First-principles data

## C20H36N4O10 (P-1)
r2SCAN+rVV10 results
mean electron mass: 7.70 m_e

## FeIn2PuO8 (Cmmm)
r2SCAN+U results
mean electron mass: 3.20 m_e

## RbNiI3 (P63/mmc)
r2SCAN+U+rVV10 results
mean electron mass: 4.00 m_e

## CsRbIrF6 (P312)
DFT-r2SCAN results
mean electron mass: 29.00 m_e

## Tl4V3F10 (I4/mmm)
r2SCAN+U results
mean electron mass: 0.80 m_e

## Li4Y3PuTe8 (R-3m)
r2SCAN+rVV10 results
mean electron mass: 6.10 m_e

## K3FeIn2O6 (C2/m)
r2SCAN+U results
mean electron mass: 1.80 m_e

## C16H36I8N4O4Pb3 (P-1)
r2SCAN+rVV10 results
mean electron mass: 5.90 m_e

## La2CuS4 (P21/c)
DFT-r2SCAN results
mean electron mass: 3.00 m_e

## VOF (Ama2)
r2SCAN+U results
mean electron mass: 4.30 m_e

## Ba3GeO5 (R3m)
DFT-r2SCAN results
mean electron mass: 0.47 m_e

## SrIn2USe4 (P2/m)
r2SCAN+rVV10 results
mean electron mass: 2.60 m_e

## NaCuH3 (P-1)
DFT-r2SCAN results
mean electron mass: 0.54 m_e

## PtTiO4 (I41md)
DFT-r2SCAN results
mean electron mass: 1.10 m_e

## Rb2SeBr4 (I4/mmm)
r2SCAN+rVV10 results
mean electron mass: 0.68 m_e

## HgCl (I4/mmm)
r2SCAN+rVV10 results
mean electron mass: 0.61 m_e

## C9H6EuN3O7 (P-1)
r2SCAN+rVV10 results
mean electron mass: 14.00 m_e

## Re2Sb4O13 (P-1)
r2SCAN+rVV10 results
mean electron mass: 4.40 m_e

## Ba3CaTe4 (P2/c)
r2SCAN+rVV10 results
mean electron mass: 0.39 m_e

## PbTcBr6 (C2/m)
r2SCAN+rVV10 results
mean electron mass: 7.40 m_e

## InSb3S6 (P21/m)
r2SCAN+rVV10 results
mean electron mass: 0.67 m_e

## AgNi2RuO6 (R3)
r2SCAN+U results
mean electron mass: 2.00 m_e

## hexagonal perovskite Ba3MgSb2O9
DFT-r2SCAN results
mean electron mass: 0.42 m_e

## Ba2CrUS6 (C2/m)
DFT-r2SCAN results
mean electron mass: 2.30 m_e